Relaxed structures from a DFT study of these cases:
- an N vacancy with added S near the interface of SiO2 on the polar faces of GaN
- an N vacancy near the interface of SiO2 on the polar faces of GaN

They can include metastable forms and reference structures, such as a clean host or a free molecule. Learned potentials proposed many of the starting structures, and made any amorphous part.

A periodic cell (Ga79H6N74O73SSi33, charge +2, net moment 1 μB), relaxed in r2SCAN:
266
Lattice="11.4786 0 0 -0.4415 11.4701 0 0.483 -0.349 25.1699" pbc="T T T"
N 2.315 8.847 0.412
N 8.485 7.221 0.52
N 4.6 11.123 0.585
N 9.403 4.197 0.7
N 3.255 5.731 0.715
N 0.144 6.475 0.701
N 5.42 8.029 0.67
N 1.882 0.451 0.841
N 1.027 3.462 0.844
N 6.295 4.954 0.777
N 10.714 9.562 0.829
N 7.723 10.366 0.838
N 10.316 1.189 0.895
N 7.207 1.949 0.866
N 4.123 2.727 0.91
Ga 4.074 9.363 1.214
Ga 3.716 0.89 1.329
Ga 8.074 5.46 1.32
Ga 1.898 7.064 1.258
Ga 10.286 7.736 1.258
Ga 7.212 8.566 1.332
Ga 1.034 10.081 1.324
Ga 6.765 0.135 1.373
Ga 8.99 2.439 1.435
Ga 2.776 3.99 1.437
Ga 11.151 4.738 1.366
Ga 5.004 6.243 1.408
Ga 0.563 1.702 1.499
Ga 5.891 3.212 1.473
Ga 9.46 10.893 1.491
N 1.916 7.047 3.238
N 10.268 7.774 3.244
N 4.1 9.324 3.207
N 6.758 0.133 3.328
N 3.687 0.898 3.308
N 11.165 4.721 3.316
N 8.082 5.501 3.281
N 4.996 6.267 3.325
N 7.2 8.541 3.28
N 1.035 10.069 3.278
N 0.59 1.677 3.417
N 8.962 2.439 3.383
N 5.878 3.203 3.394
N 2.781 3.978 3.361
N 9.426 10.848 3.41
Ga 0.14 6.519 3.898
Ga 8.523 7.272 3.945
Ga 5.42 8.063 3.925
Ga 2.36 8.816 3.929
Ga 10.753 9.546 3.939
Ga 4.551 11.089 3.948
Ga 1.923 0.379 3.958
Ga 10.296 1.169 4.026
Ga 7.196 1.912 3.997
Ga 4.101 2.682 3.989
Ga 1.015 3.47 3.997
Ga 9.4 4.233 3.967
Ga 6.324 4.997 3.974
Ga 3.225 5.77 3.952
Ga 7.643 10.33 3.961
N 1.907 0.378 5.911
N 7.182 1.917 5.937
N 4.09 2.69 5.94
N 1.01 3.457 5.928
N 9.392 4.229 5.912
N 6.308 4.995 5.918
N 3.244 5.758 5.896
N 0.148 6.509 5.867
N 8.517 7.276 5.913
N 5.427 8.05 5.891
N 2.36 8.824 5.891
N 10.759 9.56 5.89
N 7.643 10.332 5.915
N 4.555 11.089 5.913
N 10.295 1.153 5.974
Ga 3.662 0.89 6.547
Ga 8.949 2.439 6.54
Ga 11.164 4.724 6.534
Ga 1.923 7.032 6.503
Ga 10.308 7.789 6.501
Ga 7.182 8.563 6.539
Ga 9.422 10.809 6.549
Ga 6.762 0.131 6.565
Ga 0.605 1.666 6.562
Ga 5.865 3.21 6.556
Ga 2.764 3.988 6.553
Ga 8.062 5.481 6.556
Ga 4.997 6.27 6.572
Ga 4.118 9.315 6.569
Ga 1.025 10.081 6.567
N 1.944 7.033 8.432
N 6.772 0.131 8.529
N 3.651 0.893 8.5
N 0.614 1.656 8.522
N 8.932 2.433 8.473
N 5.851 3.22 8.506
N 2.729 4.003 8.496
N 11.15 4.704 8.484
N 8.042 5.471 8.528
N 5.01 6.269 8.546
N 10.307 7.788 8.46
N 7.191 8.566 8.511
N 4.135 9.313 8.548
N 1.02 10.085 8.548
N 9.437 10.783 8.509
Ga 10.282 1.148 9.016
Ga 0.18 6.503 9.008
Ga 8.531 7.273 8.959
Ga 7.171 1.939 9.134
Ga 4.054 2.716 9.062
Ga 9.387 4.196 9.132
Ga 2.339 8.788 9.126
Ga 4.552 11.131 9.127
Ga 1.917 0.389 9.22
Ga 0.99 3.445 9.185
Ga 6.274 4.97 9.241
Ga 3.231 5.761 9.177
Ga 5.462 8.029 9.211
Ga 10.761 9.528 9.214
Ga 7.674 10.338 9.189
N 10.259 1.126 10.896
N 3.97 2.739 10.945
N 0.294 6.469 10.876
N 7.13 1.971 11.088
N 9.388 4.131 11.083
N 3.267 5.746 11.104
N 2.353 8.793 11.073
N 4.532 11.159 11.119
N 0.91 3.408 11.211
N 7.718 10.409 11.153
N 1.938 0.405 11.286
N 6.192 4.908 11.277
S 8.496 7.268 11.275
N 5.433 8.072 11.253
N 10.834 9.482 11.279
Ga 4.076 9.364 11.477
Ga 11.125 4.811 11.621
Ga 6.777 0.21 11.736
Ga 0.446 1.56 11.708
Ga 8.955 2.331 11.666
Ga 5.681 3.084 11.736
Ga 9.547 10.876 11.729
Ga 3.736 1.042 11.754
Ga 2.723 3.986 11.801
Ga 1.969 6.982 11.783
Ga 7.965 5.117 11.903
Ga 10.657 7.62 11.851
Ga 1.125 10.059 11.921
Ga 4.926 6.257 11.993
Ga 7.029 8.836 12.05
O 10.699 6.018 13.103
O 10.944 0.293 13.217
O 4.887 2.046 13.218
H 2.731 3.95 13.325
H 1.689 6.979 13.285
O 8.959 1.993 13.444
O 6.628 -0.158 13.471
O 8.248 5.195 13.652
O 1.473 9.747 13.656
O 4.83 6.368 13.809
O 7.336 8.97 13.812
Si 9.832 0.932 14.291
Si 9.668 5.562 14.305
Si 7.04 10.417 14.503
Si 4.972 2.452 14.823
O 8.476 11.157 14.81
O 6.089 3.647 14.873
O 3.207 8.103 14.89
Si 2.392 9.5 14.946
O 10.224 4.262 15.037
O 3.522 10.679 14.962
Si 3.946 6.683 15.135
O 3.53 2.96 15.325
O 2.805 5.516 15.311
O 9.627 6.853 15.274
O 10.61 1.677 15.49
O 1.025 3.469 15.746
O 5.413 1.231 15.77
O 6.065 10.3 15.793
Si 2.516 4.053 15.948
Si 10.939 3.185 15.998
O 7.375 5.862 16.034
Si 4.683 11.121 16.012
Si 6.801 4.327 16.172
O 1.519 9.546 16.289
Si 8.52 6.963 16.446
O 4.786 6.788 16.553
O 7.941 3.317 16.706
O 8.168 8.536 16.653
O 10.479 9.871 16.847
O 5.646 4.451 17.309
O 10.377 3.321 17.524
O 2.685 4.166 17.527
Si 0.472 9.576 17.491
Si 9.002 9.659 17.491
O 4.141 10.829 17.504
O 8.099 10.988 17.685
Si 5.293 5.943 17.87
O 9.132 6.489 17.868
Si 8.832 3.205 18.068
O 0.5 8.151 18.277
O 0.892 10.762 18.527
O 6.626 6.447 18.691
O 8.552 1.828 18.845
Si 2.771 4.914 18.934
Si 4.837 -0.132 19.017
Si 7.979 0.329 18.988
O 4.102 5.843 18.956
O 9.346 9.19 19.012
O 6.383 0.308 19.11
O 8.374 4.375 19.101
Si 8.157 5.982 19.066
O 1.484 5.845 19.218
O 3.951 1.21 19.26
Si 0.985 7.335 19.589
Si 1.135 -0.124 20.028
O 2.88 3.697 19.975
O 4.011 10.124 20.049
O 1.524 1.444 20.141
Si 3.002 2.118 20.21
O 2.234 8.127 20.247
O 8.093 11.072 20.338
Si 9.382 10.104 20.357
O 8.611 6.615 20.478
O 10.65 11.095 20.476
O 11.236 7.172 20.651
Si 2.834 9.449 20.949
O 1.668 10.571 21.069
Si 9.777 7.385 21.295
O 9.437 8.96 21.487
O 3.702 2.09 21.671
O 5.485 0.099 22.29
O 3.228 9.017 22.486
Si 4.661 1.397 22.707
O 9.717 6.787 22.837
O 5.873 2.294 23.385
O 5.702 8.944 23.367
O 11.139 4.531 23.527
O 1.184 7.571 23.459
O 9.753 2.219 23.638
O 4.996 4.344 23.568
O 8.477 4.483 23.584
O 2.386 4.946 23.563
O 1.109 1.181 23.723
O 7.003 6.515 23.673
O 4.363 6.801 23.73
O 7.776 -0.252 23.8
O 8.255 8.619 23.836
Si 2.261 8.697 23.77
O 9.902 10.632 23.813
Ga 5.595 10.682 23.785
O 3.689 0.845 23.908
Ga 0.823 5.844 23.912
O 1.504 10.141 23.893
Ga 6.742 4.477 24.011
Si 8.593 7.058 23.956
Ga 10.841 0.877 24.09
Si 9.852 3.758 24.051
Si 3.816 5.313 24.106
Si 5.747 7.563 24.081
Si 8.437 10.162 24.238
Si 2.247 0.213 24.258
H 7.713 1.565 25.011
H 1.514 3.059 24.99
H 11.148 9.338 24.982
H 4.671 2.417 25.065

A periodic cell (Ga79H6N74O73SSi33, charge +3), relaxed in r2SCAN:
266
Lattice="11.4786 0 0 -0.4415 11.4701 0 0.483 -0.349 25.1699" pbc="T T T"
N 2.302 8.851 0.425
N 8.458 7.207 0.505
N 4.593 11.118 0.595
N 9.38 4.187 0.696
N 6.251 4.891 0.739
N 3.226 5.738 0.706
N 0.118 6.484 0.701
N 5.409 8.017 0.672
N 1.886 0.463 0.844
N 1.011 3.471 0.842
N 10.707 9.562 0.822
N 7.719 10.358 0.84
N 10.315 1.191 0.897
N 7.196 1.931 0.885
N 4.105 2.725 0.951
Ga 1.877 7.067 1.244
Ga 10.251 7.735 1.236
Ga 4.069 9.351 1.2
Ga 3.715 0.884 1.334
Ga 11.124 4.744 1.341
Ga 8.019 5.441 1.258
Ga 7.198 8.552 1.309
Ga 1.025 10.091 1.304
Ga 6.757 0.117 1.371
Ga 8.978 2.434 1.421
Ga 2.76 4.003 1.425
Ga 4.996 6.215 1.358
Ga 0.563 1.707 1.488
Ga 5.877 3.191 1.504
Ga 9.453 10.893 1.476
N 1.902 7.044 3.239
N 10.253 7.771 3.239
N 4.09 9.317 3.209
N 6.75 0.121 3.335
N 3.679 0.889 3.323
N 11.15 4.719 3.308
N 8.061 5.491 3.256
N 4.987 6.255 3.303
N 7.189 8.534 3.273
N 1.023 10.068 3.272
N 0.582 1.675 3.416
N 8.952 2.431 3.381
N 5.868 3.188 3.424
N 2.768 3.976 3.364
N 9.418 10.844 3.406
Ga 9.383 4.23 3.947
Ga 3.219 5.768 3.939
Ga 0.127 6.515 3.884
Ga 8.509 7.258 3.925
Ga 5.412 8.048 3.907
Ga 2.35 8.812 3.919
Ga 10.745 9.538 3.928
Ga 4.545 11.075 3.949
Ga 1.915 0.372 3.954
Ga 10.29 1.162 4.019
Ga 7.192 1.895 4
Ga 4.086 2.673 3.992
Ga 1.002 3.469 3.989
Ga 6.313 4.991 3.964
Ga 7.638 10.315 3.953
N 1.897 0.374 5.913
N 7.175 1.909 5.942
N 4.079 2.685 5.948
N 1.001 3.454 5.928
N 9.382 4.226 5.904
N 6.298 4.991 5.916
N 3.236 5.755 5.894
N 0.139 6.505 5.864
N 8.507 7.268 5.904
N 5.417 8.042 5.884
N 2.349 8.821 5.89
N 10.75 9.555 5.886
N 7.636 10.324 5.912
N 4.547 11.083 5.918
N 10.288 1.148 5.971
Ga 8.941 2.437 6.537
Ga 11.151 4.723 6.527
Ga 1.91 7.031 6.496
Ga 10.294 7.786 6.495
Ga 7.172 8.557 6.533
Ga 9.411 10.805 6.547
Ga 6.754 0.123 6.568
Ga 3.652 0.885 6.55
Ga 0.596 1.663 6.562
Ga 5.856 3.207 6.553
Ga 2.754 3.987 6.551
Ga 8.052 5.478 6.551
Ga 4.988 6.268 6.569
Ga 4.109 9.309 6.567
Ga 1.013 10.078 6.568
N 1.938 7.03 8.433
N 6.767 0.124 8.53
N 3.644 0.888 8.504
N 0.609 1.653 8.522
N 8.928 2.429 8.469
N 5.845 3.215 8.505
N 2.721 3.999 8.501
N 11.145 4.7 8.484
N 8.036 5.467 8.524
N 5.003 6.265 8.549
N 10.3 7.785 8.457
N 7.183 8.561 8.507
N 4.129 9.308 8.548
N 9.431 10.778 8.507
N 1.013 10.082 8.551
Ga 10.277 1.142 9.017
Ga 0.172 6.5 9.004
Ga 8.524 7.268 8.959
Ga 7.167 1.932 9.134
Ga 4.052 2.708 9.061
Ga 9.381 4.191 9.132
Ga 2.336 8.789 9.127
Ga 4.548 11.125 9.133
Ga 1.911 0.386 9.231
Ga 0.981 3.436 9.19
Ga 6.271 4.964 9.243
Ga 3.226 5.757 9.17
Ga 5.458 8.027 9.215
Ga 10.755 9.524 9.219
Ga 7.67 10.331 9.192
N 10.253 1.124 10.893
N 3.966 2.738 10.946
N 0.291 6.47 10.875
N 7.127 1.968 11.085
N 9.386 4.13 11.079
N 3.263 5.743 11.11
N 2.35 8.795 11.077
N 4.53 11.158 11.123
N 0.905 3.403 11.225
N 7.715 10.404 11.155
N 1.935 0.406 11.288
N 6.191 4.905 11.274
S 8.491 7.266 11.271
N 5.429 8.071 11.254
N 10.83 9.481 11.285
Ga 4.074 9.365 11.493
Ga 11.118 4.811 11.629
Ga 6.776 0.208 11.743
Ga 0.432 1.546 11.736
Ga 8.952 2.33 11.666
Ga 5.683 3.082 11.741
Ga 9.541 10.877 11.731
Ga 3.735 1.039 11.766
Ga 2.719 3.979 11.787
Ga 1.964 6.989 11.765
Ga 7.964 5.116 11.906
Ga 10.646 7.62 11.859
Ga 1.119 10.064 11.934
Ga 4.934 6.259 11.994
Ga 7.025 8.835 12.06
O 10.705 6.025 13.1
O 10.967 0.322 13.208
O 4.893 2.043 13.212
H 2.736 3.966 13.322
H 1.694 6.98 13.28
O 8.961 1.993 13.441
O 6.633 -0.169 13.474
O 8.26 5.188 13.65
O 1.48 9.762 13.666
O 4.834 6.361 13.805
O 7.329 8.958 13.82
Si 9.841 0.94 14.292
Si 9.675 5.564 14.31
Si 7.052 10.412 14.511
Si 4.983 2.458 14.822
O 8.5 11.143 14.777
O 6.094 3.656 14.861
O 3.193 8.092 14.852
O 10.249 4.265 15.024
Si 2.404 9.506 14.956
O 3.551 10.667 14.963
Si 3.941 6.681 15.125
O 3.53 2.964 15.297
O 2.797 5.507 15.278
O 9.634 6.861 15.263
O 10.608 1.681 15.493
O 5.419 1.238 15.766
O 1.032 3.458 15.756
O 6.087 10.316 15.807
Si 2.519 4.047 15.946
Si 10.943 3.188 16.007
O 7.373 5.889 16.014
Si 4.698 11.128 16.026
Si 6.809 4.349 16.159
O 1.556 9.548 16.309
Si 8.527 6.982 16.438
O 4.767 6.792 16.544
O 8.204 8.561 16.646
O 7.952 3.345 16.693
O 10.524 9.887 16.853
O 5.648 4.468 17.29
O 10.377 3.335 17.525
O 2.714 4.185 17.515
Si 0.509 9.599 17.519
Si 9.046 9.675 17.496
O 4.149 10.846 17.512
O 8.149 11.008 17.679
Si 5.295 5.954 17.866
O 9.137 6.493 17.853
Si 8.829 3.223 18.067
O 0.531 8.176 18.308
O 0.93 10.799 18.541
O 6.63 6.467 18.669
O 8.544 1.846 18.838
Si 2.784 4.912 18.94
Si 4.869 -0.148 19.037
Si 8.013 0.331 18.988
O 4.108 5.853 18.953
O 9.389 9.207 19.015
O 6.42 0.267 19.108
O 8.368 4.393 19.097
Si 8.159 6 19.057
O 1.487 5.832 19.21
O 4.007 1.199 19.311
Si 1.002 7.323 19.604
O 2.912 3.689 19.967
O 4.037 10.087 20.039
Si 1.189 -0.115 20.06
O 1.62 1.434 20.255
Si 3.097 2.126 20.283
O 2.269 8.083 20.263
O 8.142 11.09 20.338
Si 9.429 10.119 20.363
O 8.614 6.649 20.456
O 10.694 11.117 20.489
O 11.249 7.154 20.663
Si 2.866 9.416 20.948
O 1.69 10.52 21.077
Si 9.784 7.388 21.294
O 9.482 8.97 21.49
O 3.883 2.195 21.7
O 5.444 0.098 22.302
O 3.253 8.989 22.487
Si 4.799 1.487 22.786
O 9.685 6.765 22.824
O 5.721 8.959 23.39
O 4.935 4.47 23.487
O 11.081 4.56 23.535
O 1.142 7.625 23.483
O 9.756 2.212 23.631
O 5.997 2.281 23.564
O 8.387 4.429 23.617
O 2.33 5.012 23.558
O 6.977 6.544 23.648
O 1.13 1.201 23.733
O 7.784 -0.243 23.809
O 4.287 6.893 23.772
O 8.292 8.628 23.833
Si 2.278 8.704 23.766
O 9.915 10.642 23.83
Ga 5.6 10.694 23.771
O 3.724 0.939 23.933
Ga 0.764 5.885 23.892
Si 8.538 7.044 23.924
O 1.577 10.178 23.891
Si 9.802 3.757 24.033
Ga 6.634 4.068 23.951
Ga 10.861 0.886 24.074
Si 3.772 5.374 24.078
Si 5.741 7.554 24.065
Si 2.297 0.255 24.248
Si 8.444 10.164 24.232
H 7.669 1.545 25.029
H 1.503 3.067 24.987
H 11.138 9.337 24.974
H 4.671 2.406 25.106

A periodic cell (Ga79H6N74O73SSi33, net moment 1 μB), relaxed in r2SCAN:
266
Lattice="11.4786 0 0 -0.4415 11.4701 0 0.483 -0.349 25.1699" pbc="T T T"
N 2.286 8.868 0.424
N 8.449 7.224 0.493
N 4.583 11.13 0.58
N 9.367 4.202 0.684
N 6.238 4.903 0.729
N 3.21 5.754 0.699
N 0.105 6.499 0.699
N 5.4 8.032 0.667
N 1.875 0.481 0.839
N 1 3.49 0.831
N 10.698 9.582 0.81
N 7.71 10.37 0.817
N 10.304 1.209 0.888
N 7.185 1.945 0.876
N 4.097 2.747 0.95
Ga 1.867 7.08 1.247
Ga 10.242 7.755 1.236
Ga 4.061 9.368 1.198
Ga 3.709 0.904 1.325
Ga 11.109 4.758 1.341
Ga 8.003 5.454 1.25
Ga 7.187 8.567 1.306
Ga 1.015 10.11 1.308
Ga 6.747 0.131 1.358
Ga 8.963 2.45 1.417
Ga 2.75 4.02 1.424
Ga 4.984 6.224 1.353
Ga 0.551 1.728 1.485
Ga 5.868 3.206 1.505
Ga 9.441 10.909 1.47
N 8.047 5.517 3.243
N 1.887 7.067 3.229
N 10.239 7.797 3.227
N 4.077 9.339 3.2
N 6.738 0.143 3.32
N 3.67 0.913 3.309
N 11.135 4.744 3.298
N 4.972 6.278 3.295
N 7.177 8.557 3.261
N 1.012 10.091 3.266
N 0.571 1.703 3.404
N 8.938 2.458 3.369
N 5.857 3.212 3.418
N 2.754 4.002 3.357
N 9.404 10.868 3.393
Ga 1.904 0.401 3.94
Ga 9.367 4.259 3.942
Ga 3.203 5.796 3.937
Ga 0.111 6.541 3.879
Ga 8.496 7.284 3.919
Ga 5.398 8.071 3.901
Ga 2.337 8.833 3.915
Ga 10.729 9.565 3.922
Ga 7.622 10.341 3.944
Ga 4.533 11.101 3.939
Ga 10.275 1.191 4.002
Ga 7.178 1.921 3.99
Ga 4.073 2.701 3.983
Ga 0.986 3.499 3.984
Ga 6.3 5.018 3.958
N 0.123 6.539 5.848
N 1.89 0.407 5.891
N 10.275 1.181 5.947
N 7.163 1.936 5.929
N 4.071 2.714 5.934
N 0.984 3.489 5.917
N 9.37 4.261 5.894
N 6.287 5.022 5.906
N 3.218 5.79 5.887
N 8.497 7.3 5.891
N 5.409 8.069 5.876
N 2.34 8.839 5.879
N 10.737 9.585 5.873
N 7.62 10.351 5.899
N 4.537 11.108 5.906
Ga 3.645 0.914 6.534
Ga 0.584 1.691 6.537
Ga 8.931 2.469 6.519
Ga 5.849 3.236 6.543
Ga 2.744 4.016 6.536
Ga 11.141 4.764 6.531
Ga 8.042 5.513 6.547
Ga 1.886 7.053 6.51
Ga 10.285 7.812 6.497
Ga 7.165 8.581 6.529
Ga 1.011 10.106 6.541
Ga 9.398 10.84 6.523
Ga 6.743 0.152 6.557
Ga 4.975 6.293 6.562
Ga 4.098 9.332 6.558
N 8.914 2.467 8.445
N 1.896 7.054 8.446
N 10.285 7.827 8.448
N 6.753 0.161 8.521
N 3.643 0.923 8.486
N 0.597 1.683 8.489
N 5.844 3.252 8.495
N 2.72 4.031 8.472
N 11.135 4.755 8.479
N 8.026 5.51 8.514
N 4.988 6.294 8.537
N 7.173 8.593 8.504
N 4.117 9.336 8.537
N 1.019 10.119 8.504
N 9.408 10.829 8.472
Ga 10.262 1.188 8.992
Ga 4.045 2.749 9.045
Ga 8.52 7.307 8.987
Ga 7.163 1.971 9.129
Ga 9.373 4.229 9.117
Ga 0.13 6.551 9.096
Ga 2.313 8.814 9.117
Ga 4.537 11.154 9.12
Ga 1.904 0.418 9.191
Ga 0.975 3.477 9.15
Ga 6.265 5.004 9.237
Ga 3.203 5.79 9.167
Ga 5.444 8.053 9.204
Ga 10.749 9.583 9.172
Ga 7.659 10.368 9.172
N 10.239 1.193 10.872
N 3.979 2.776 10.927
N 9.37 4.158 11.04
N 0.191 6.537 10.982
N 7.126 1.997 11.087
N 0.92 3.426 11.13
N 3.235 5.775 11.088
N 2.326 8.814 11.059
N 10.842 9.63 11.136
N 7.704 10.437 11.137
N 4.525 11.177 11.117
N 5.412 8.093 11.242
N 1.947 0.45 11.254
N 6.195 4.947 11.276
S 8.543 7.306 11.295
Ga 4.048 9.379 11.468
Ga 0.448 1.602 11.648
Ga 11.12 4.798 11.641
Ga 6.769 0.232 11.73
Ga 3.734 1.08 11.734
Ga 8.948 2.384 11.674
Ga 5.683 3.12 11.726
Ga 9.545 10.933 11.668
Ga 2.698 4.009 11.769
Ga 1.914 6.997 11.801
Ga 7.986 5.169 11.89
Ga 1.108 10.11 11.883
Ga 4.897 6.276 11.975
Ga 7.037 8.836 12.012
Ga 10.699 7.859 12.058
O 10.966 0.29 13.175
O 4.864 2.065 13.204
H 2.695 3.953 13.291
H 1.772 6.984 13.317
O 11.029 5.298 13.374
O 6.657 -0.038 13.488
O 9.029 2.02 13.453
O 8.351 5.077 13.619
O 1.534 9.795 13.615
O 4.799 6.324 13.799
O 7.233 9.012 13.787
Si 9.877 0.916 14.272
Si 9.769 5.305 14.356
Si 7.035 10.469 14.482
Si 4.934 2.457 14.812
O 8.504 11.145 14.775
O 6.096 3.606 14.89
O 3.224 8.097 14.896
Si 2.413 9.498 14.921
O 3.555 10.663 14.951
Si 3.935 6.661 15.132
O 9.701 6.712 15.198
O 3.472 2.97 15.264
O 2.771 5.521 15.347
O 9.944 4.139 15.435
O 10.677 1.59 15.501
O 5.341 1.249 15.791
O 0.948 3.509 15.823
O 6.092 10.365 15.802
Si 2.471 4.045 15.948
O 7.436 5.757 16.032
Si 4.68 11.131 16.022
Si 10.9 3.072 16.137
Si 6.829 4.24 16.203
O 1.539 9.539 16.267
Si 8.617 6.852 16.386
O 4.807 6.753 16.536
O 8.273 8.438 16.607
O 7.875 3.171 16.816
O 10.525 9.855 16.865
O 5.649 4.411 17.308
O 2.741 4.084 17.518
Si 0.525 9.58 17.498
Si 9.048 9.579 17.48
O 4.118 10.812 17.5
O 10.368 3.05 17.685
O 8.134 10.903 17.705
O 9.187 6.388 17.837
Si 5.313 5.907 17.852
Si 8.796 3.077 18.16
O 0.562 8.168 18.315
O 0.958 10.793 18.505
O 6.66 6.402 18.659
Si 2.8 4.851 18.917
O 4.12 5.801 18.939
Si 4.827 -0.214 19.035
Si 7.979 0.197 19.027
O 8.467 1.729 18.969
Si 8.189 5.926 19.038
O 9.388 9.102 19
O 6.392 0.123 19.13
O 8.385 4.316 19.134
O 1.496 5.781 19.136
O 4.012 1.161 19.317
Si 1.016 7.258 19.581
Si 1.181 -0.162 20.035
O 2.892 3.648 19.972
O 3.964 10.022 20.015
O 1.65 1.367 20.294
Si 3.118 2.092 20.306
O 2.282 7.978 20.279
Si 9.445 10.033 20.336
O 8.635 6.601 20.432
O 8.109 10.931 20.362
O 10.659 11.1 20.389
O 11.266 7.044 20.636
Si 2.828 9.341 20.953
O 1.602 10.394 21.048
Si 9.812 7.314 21.283
O 9.583 8.908 21.471
O 3.931 2.203 21.695
O 5.352 0.049 22.305
O 3.231 8.948 22.484
Si 4.829 1.477 22.802
O 9.67 6.727 22.815
O 5.74 8.962 23.377
O 4.913 4.473 23.491
O 11.067 4.578 23.528
O 2.32 5.057 23.54
O 1.1 7.657 23.499
O 6.04 2.24 23.573
O 9.765 2.23 23.602
O 8.357 4.416 23.613
O 6.976 6.57 23.638
O 1.121 1.209 23.716
Ga 5.597 10.701 23.749
O 7.784 -0.241 23.78
O 4.277 6.916 23.781
O 8.336 8.643 23.792
Si 2.263 8.713 23.781
O 9.912 10.665 23.804
O 3.705 1.009 23.949
Ga 6.598 4.012 23.949
Ga 0.75 5.904 23.906
Si 8.532 7.057 23.918
O 1.604 10.208 23.871
Si 9.784 3.771 24.028
Ga 10.854 0.905 24.083
Si 3.771 5.391 24.07
Si 5.735 7.565 24.064
Si 2.3 0.285 24.249
Si 8.444 10.177 24.215
H 7.638 1.567 25.019
H 1.494 3.087 24.977
H 11.13 9.354 24.963
H 4.661 2.428 25.105
